Simulation summary

Sr2Mn2ZnAs2O2 (I4/mmm), (107)-oriented surface; r2SCAN meta-GGA (remark: perhaps lowered by a distortion); surface energy: 1.13 J/m²
KLi4Ba3H11 (P212121); r2SCAN meta-GGA; bulk modulus: 32 GPa
Mg2In (Cmmm); r2SCAN meta-GGA; density: 4.04 g/cm³; cohesive energy: 2.06 eV/atom; states at Fermi level: 0.366 per eV per atom
magnesium orthosilicate (I-4); r2SCAN meta-GGA; density: 2.70 g/cm³; energy above competing phases: 156 meV/atom; cohesive energy: 5.70 eV/atom [observed: Mg2SiO4 (olivine, Pnma): density = 3.224 g/cm³ (single crystal, 298 K, bulk density of crystal)]